LaPt4In4 in P6_3/mmc | r²SCAN | La-5d N(EF) per eV per La atom 0.41 | La-4f N(EF) per eV per La atom 0.052 | Pt-5d N(EF) per eV per Pt atom 0.20 | In-5s N(EF) per eV per In atom 0.061 | In-5p N(EF) per eV per In atom 0.35